Simulation summary

Mo2SSe3 (P3m1), -1% biaxial strain in the (0001) plane
functional: r²SCAN+D3(BJ)
mean electron mass: 0.56 electron masses

orthorhombic Cu2ClBr (Amm2)
functional: GGA-PBEsol
volume: 17.1 Å³ per atom

trigonal Al6N5As (P3m1)
functional: GGA-PBEsol
density of states within about 0.4 eV of the Fermi level: 0.103 states/eV per atom

NaLaTi2O6 (Fm-3m)
functional: rSCAN
volume: 11.6 Å³ per atom

tetragonal InLiO (P4/mmm)
functional: GGA-PBE
energy of formation: -1.10 eV per atom

Sr2ScNbO6 (P4/mmm)
functional: GGA-PBEsol
energy of formation: -3.16 eV per atom

orthorhombic BaSiO3 (Amm2), (001) plane strained biaxially by +2%, remaining dimensions unchanged
functional: GGA-PBEsol
mean distance to the nearest neighbour: 1.877 Å
shortest distance from O to its first shell of neighbours: 1.622 Å
longest distance from O to its first shell of neighbours: 1.786 Å

orthorhombic VAsCl (Amm2)
functional: PBE+D3(BJ)
energy of formation: -0.49 eV per atom